First-principles data

## tetragonal Pd2AuZn3 (No. 123)
optB86b-vdW results
V/N: 14.7 A^3/atom

## rhombohedral ZnIn4As4S (No. 160)
r²SCAN+D4+SOC results
remark: doubtful: it includes the strain energy of another functional's geometry
ΔH_f: -0.45 eV per atom

## TiTaMg2 (P4/mmm), on the lattice of TiTaIn2
HISS results
magnetization M: 0.49 Bohr magnetons per atom

## orthorhombic HfMoGe (No. 62), ε_biax = +3% in the (100) plane
WC results
computed bandgap energy: 0.00 eV